Calculated properties

The (11-20) surface of In2Ga2STe3 in R3m (8.3 Å film) was studied in r2SCAN, where its work function φ equals 4.53 eV. Within r2SCAN+D3(BJ), a two-dimensional structure of Cu$_{2}$TeBr$_{6}$ in R$\bar{3}$ (1 layer thick) is found to have an electron affinity (EA) of 4.52 eV. Within WC, a (0001) slab of CrAl$_{3}$ in P6$_{3}$/mmc (slab thickness = 9.1 Å) is found to have a net magnetization of 0.51 μB per atom. The (101) surface of Au5Cu4Ge in P4/mmm (12.2 Å film) was studied in HSE06 (remark: doubtful: it includes the strain energy of another functional's geometry), where its surface formation energy equals 0.98 J m⁻². Within SG4, a Ge substitutional on As (Ge$_{\mathrm{As}}$) in Bi$_{4}$As$_{2}$S$_{3}$ in P$\bar{3}$m1 (1/8 substitution) (remark: doubtful: it includes the strain energy of another functional's geometry) is found to have an energy of substitution of 1.11 eV. Within PBEsol, BaHfWN4 in P21/m is found to have an E$_{form}$ of -1.01 eV atom⁻¹. Within r2SCAN+rVV10, MnCo$_{2}$CuN in P2/m is found to have an average DOS within approximately ±0.4 eV of the Fermi level of 0.553 states/eV per atom, a spin polarization P close to the Fermi level of -54.54 % and a largest atomic spin magnetic moment of 3.246 μ_B. Within PBEsol, a Ga substitutional on Pb (Ga$_{\mathrm{Pb}}$) in Pb$_{2}$CdS$_{2}$Se in I4/mmm (1/10 substitution) is found to have a lattice constant a of 4.094 Å, a lattice parameter c of 17.47 Å, a ⟨d⟩ from the doped site to its 6 NNs of 2.755 Å and a relative variation of the volume per atom of -0.825 %. Within r2SCAN, a (001) slab of In$_{2}$O$_{3}$ in C2/m (slab thickness = 6.6 Å) is found to have a mean nearest-neighbor separation of 2.149 Å, a film thickness (nucleus to nucleus) of 4.458 Å and a shortest interatomic distance d$_{min}$ of 2.101 Å. Within LDA, a neutral Mn-on-As antisite (Mn$_{\mathrm{As}}$) in CsMnAs in P4/nmm (24-atom supercell) (remark: doubtful: this method may have relaxed the cell to another structure than the given one) is found to have an average DOS within approximately ±0.4 eV of the Fermi level of 0.718 states/eV per atom. A neutral interstitial Xe atom (Xe$_{\mathrm{i}}$) in CaIn$_{2}$PbCl$_{6}$ in R3 (vs. pure elements, 30 atoms/cell) was studied in AM05 (remark: doubtful: it includes the strain energy of another functional's geometry), where its defect formation energy equals 0.90 eV. Within r2SCAN, a (100) slab of SrCo$_{2}$GeP in I4mm (slab thickness = 7.5 Å) is found to have a mean nearest-neighbor separation of 2.360 Å, a film thickness (nucleus to nucleus) of 6.077 Å and a shortest interatomic distance d$_{min}$ of 2.095 Å. A Si substitutional on In (Si$_{\mathrm{In}}$) in InGa$_{3}$N$_{2}$As$_{2}$ in Cmm2 (1/4 substitution) was studied in vdW-DF2, where its average DOS within approximately ±0.4 eV of the Fermi level equals 0.108 states/eV per atom. Within r2SCAN+rVV10, Cu substituting for Ir in Mo2Ir3Rh3 in P-6m2 (1 in 9) is found to have an average DOS within approximately ±0.4 eV of the Fermi level of 0.722 states/eV per atom. Within rev-vdW-DF2, a two-dimensional structure of TaSeTe in P3m1 (2-layer stack) is found to have a calculated bandgap of 0.00 eV. Within GAM, La2Ni3P4 in P-4m2 is found to have an average DOS within approximately ±0.4 eV of the Fermi level of 0.446 states/eV per atom. A Sn substitutional on Mg (Sn$_{\mathrm{Mg}}$) in Mg$_{2}$Sc$_{2}$Ir$_{4}$B in I4/mmm (1/8 substitution) was studied in AM05, where its average DOS within approximately ±0.4 eV of the Fermi level equals 0.293 states/eV per atom. Within r2SCAN+D3(BJ), PbCdBr$_{2}$I$_{2}$ in C2/m is found to have an average spacing between adjacent layers of 6.653 Å. A Ge substitutional on Bi (Ge$_{\mathrm{Bi}}$) in demicheleite-(Cl) (BiSCl) in Pnma (1/8 substitution) was studied in HLE17, where its cell spin magnetic moment equals 0.998 μ_B and its largest atomic spin magnetic moment equals 0.291 μ_B. An Au substitutional on Pt (Au$_{\mathrm{Pt}}$) in HfPtNi$_{4}$ in F$\bar{4}$3m (1/4 substitution) was studied in MACE-MPA-0 (machine-learned potential), where its energy of substitution equals 0.48 eV. Within HSE06+D3(BJ), Zr$_{2}$TiSe$_{6}$ in P$\bar{3}$m1 is found to have a calculated largest energy gap near the Fermi level of 0.583 eV and a calculated HOMO-LUMO energy gap ΔE$_{HL}$ of 0.583 eV. A neutral Rb vacancy (V$_{\mathrm{Rb}}$) (site 1 of 2) in Rb$_{2}$Po$_{3}$ in Cc (30-atom supercell) was studied in PBEsol, where its mean outward displacement of first-shell atoms from the defect site equals -0.004 Å and its largest host-atom relaxation distance equals 0.180 Å. Within HSEsol, the (010) surface of TiSi3C4 in Cm (4.7 Å film) is found to have a VBM depth below vacuum of 5.19 eV. A (11$\bar{2}$0) slab of CoNi$_{2}$Zn in R$\bar{3}$m (slab thickness = 6.3 Å) was studied in HSE06, where its calculated bandgap equals 0.00 eV. The (100) surface of BaCuSi in P4/nmm (8.3 Å film) was studied in HSE12+SOC, where its calculated bandgap equals 0.00 eV. A N substitutional on O (N$_{\mathrm{O}}$) (site 4 of 4) in Sc$_{2}$TaNbO$_{8}$ in C2 (1/32 substitution) was studied in PBEsol (remark: doubtful: this method may have relaxed the cell to another structure than the given one), where its largest atomic spin magnetic moment equals 0.426 μ_B. A (11$\bar{2}$0)-cut slab of ZrAuGa (thickness ≈ 9 Å) was studied in r2SCAN, where its work function φ equals 4.57 eV. A (001) slab of Zr$_{5}$S$_{2}$ in C2/c (slab thickness = 6.4 Å) was studied in r2SCAN+SOC (remark: doubtful: it includes the strain energy of another functional's geometry), where its surface formation energy equals 1.62 J m⁻². Within PBEsol, a (010) slab of Na$_{6}$CdGe$_{2}$ in C2/m (slab thickness = 10.4 Å) is found to have a work function φ of 3.15 eV. A F substitutional on N (F$_{\mathrm{N}}$) (site 4 of 8) in ZnN$_{6}$ in C2 (2.78% F doping) was studied in HSE06, where its lattice constant a equals 11.16 Å, its b equals 5.760 Å, its lattice parameter c equals 7.301 Å, its ⟨d⟩ from the doped site to its 2 NNs equals 1.516 Å and its relative variation of the volume per atom equals -0.078 %. SbVS$_{4}$ in C2/m was studied in PET-OMat-S (machine-learned potential) (remark: doubtful: it includes the strain energy of another functional's geometry), where its E$_{form}$ equals -0.45 eV atom⁻¹. Within r2SCAN, an I substitutional on Te (I$_{\mathrm{Te}}$) in Cu$_{3}$NbS$_{2}$Te$_{2}$ in Cmm2 (1/8 substitution) is found to have an energy of substitution of 0.97 eV.